Calculated properties

monoclinic yttrium aluminum nitride (YAl3N4) [Cm, No. 8], Na(i) center, an ordered alloy by r²SCAN → d_NN(Na–N) at q = +1 2.31 angstrom